{"compound": "orthorhombic RhAsS", "space_group": "Pca2₁", "system": "(100) slab, terminated by AsS over 2 Rh, from the bulk band edges", "method": "r2SCAN", "electron affinity [eV]": 4.38}
{"compound": "orthorhombic EuDyCuS₃", "space_group": "Pnma", "system": "(001) slab, terminated by half a layer of Eu over S, from the bulk band edges", "method": "HSE06", "remark": "4f levels left out", "electron affinity [eV]": 1.92}
{"compound": "hexagonal YNb₃S₆", "space_group": "P6₃/mcm", "system": "(101̄0) slab, terminated by NbS₂ over YNbS₂, from the bulk band edges", "method": "r2SCAN", "electron affinity [eV]": 3.74}
{"compound": "cubic K₃SbSe₃", "space_group": "P2₁3", "system": "(110) slab, terminated by K over Se and 2 Se, from the bulk band edges", "method": "r2SCAN+rVV10", "electron affinity [eV]": 0.94}